Simulation summary

Formula, Case, Method, Remark, Initial-state Zn 1s binding energy relative to the average for zinc in the defect-free film [eV], "Initial-state contribution to the Zn 1s binding energy shift, referenced to the same atom with no defect present [eV]"
amorphous Ga-Zn-O with Ga:Zn = 1:5, "Zn atom (bonded to 4 O; 3.76 Å from the defect) at an O vacancy holding one H (charge +1; as H on metal; the missing O was bonded to 4 Zn; nearest metals Zn at 1.8 Å, Zn at 1.9 Å, Zn at 2.6 Å, Zn at 2.7 Å and Zn at 3.1 Å)", r2SCAN meta-GGA, "not checked against measurements; a learned potential made the glass; without the cell's charged background, about 0.2 eV higher per unit of positive charge; with the core hole its sign may differ", 0.23, 0.06